DFT results

We ran HSE06 hybrid DFT on Mn2CoS5O in Cm (remark: doubtful: it includes the strain energy of another functional's geometry) and found that its ΔH<sub>f</sub> is -0.52 eV/atom.
We ran r2SCAN meta-GGA on MnW<sub>3</sub>B<sub>8</sub> in Pm, monoclinic and found that its ΔH<sub>f</sub> is -0.30 eV/atom.
When a sheet of AgCrO3F in C2/m (1 layer) is calculated with rVV10, the ΔH<sub>f</sub> is -1.51 eV/atom.
When YLuAu<sub>6</sub> in Pmm2, orthorhombic is calculated with PET-OMat-S (machine-learned potential), the ΔH<sub>f</sub> is -0.74 eV/atom.
We ran GGA-PBEsol on PdNi<sub>5</sub>Te<sub>4</sub>Se<sub>4</sub> in Imm2, orthorhombic and found that its ΔH<sub>f</sub> is -0.28 eV/atom.
We ran r2SCAN+rVV10 on chalcopyrite InGaSb<sub>2</sub> (remark: doubtful: it includes the strain energy of another functional's geometry) and found that its ΔH<sub>f</sub> is -0.20 eV/atom.
We ran r2SCAN+D3(BJ) on SrCa5Ga4P8 in C2 (remark: doubtful: it includes the strain energy of another functional's geometry) and found that its ΔH<sub>f</sub> is -1.04 eV/atom.
When Nb<sub>4</sub>Rh<sub>4</sub>AsP<sub>3</sub> in Pm, monoclinic is calculated with BEEF-vdW, the ΔH<sub>f</sub> is -0.80 eV/atom.
When Ge2O3 in R-3 is calculated with rev-vdW-DF2, the ΔH<sub>f</sub> is -1.61 eV/atom.
We ran GAM on BaSr<sub>2</sub>CaS<sub>4</sub> in Cmmm, orthorhombic and found that its ΔH<sub>f</sub> is -1.82 eV/atom.
We ran HSE06 hybrid DFT on SrIr<sub>4</sub>Ga<sub>2</sub>Ge<sub>4</sub> in I-42m, tetragonal (remark: doubtful: it includes the strain energy of another functional's geometry) and found that its ΔH<sub>f</sub> is -0.64 eV/atom.
When Pt7Ni2 in P-31m is calculated with r2SCAN+rVV10 (remark: doubtful: it includes the strain energy of another functional's geometry), the ΔH<sub>f</sub> is -0.08 eV/atom.
When LaYCd<sub>6</sub> in P4/mmm, tetragonal is calculated with vdW-DF2, the ΔH<sub>f</sub> is -0.29 eV/atom.
When a nanosheet of HfZrNbS<sub>6</sub> in P312, trigonal (1-layer slab) is calculated with optB86b-vdW (remark: doubtful: it includes the strain energy of another functional's geometry), the ΔH<sub>f</sub> is -1.43 eV/atom.
We ran AM05 on Ti<sub>3</sub>GaC in Cmcm, orthorhombic (remark: doubtful: it includes the strain energy of another functional's geometry) and found that its ΔH<sub>f</sub> is -0.71 eV/atom.
We ran HSE06 hybrid DFT on Co<sub>2</sub>InSn<sub>2</sub>Pb in Cmmm, orthorhombic (remark: doubtful: it includes the strain energy of another functional's geometry) and found that its ΔH<sub>f</sub> is 0.27 eV/atom.